Simulation summary

When a selenium-for-chlorine substitution (next to 1 Ag and 5 Li) in AgLi₄Cl₅ [I4/mmm] (10% Se) is calculated with PW91, the net magnetic moment of the simulation cell (spin only) is 0.933 Bohr magnetons and the max. atomic spin moment ms is 0.434 Bohr magnetons.

We ran PBE on Au substituting for Pb (site 3 of 3) in Pb3ZrTi2O9 [P4mm] (1 in 6) and found that its net magnetic moment of the simulation cell (spin only) is 1 Bohr magnetons and its max. atomic spin moment ms is 0.433 Bohr magnetons.

When a neutral sulfur self-interstitial in MnS [R3̄m] (28-atom cell) is calculated with r²SCAN, the net magnetic moment of the simulation cell (spin only) is 0.000 Bohr magnetons and the max. atomic spin moment ms is 4.225 Bohr magnetons.

When an oxygen-for-nitrogen substitution in BN [F4̄3m] (1 in 27) is calculated with PBE+D3 (remark: doubtful), the net magnetic moment of the simulation cell (spin only) is 0.388 Bohr magnetons and the max. atomic spin moment ms is 0.011 Bohr magnetons.